First-principles data

Crystal; System; Functional; Remark; Binding energy (positive if bound) relative to a free N atom (charge -1 before and after) [eV]
missing O atom with N added, near the boundary of amorphous ZrO2 on amorphous Al2O3; 0.1 Å into the a-Al2O3 from interface 1; DFT-r2SCAN; "one site in one model; includes a wider rearrangement of the stack; not checked against measurements"; 8.90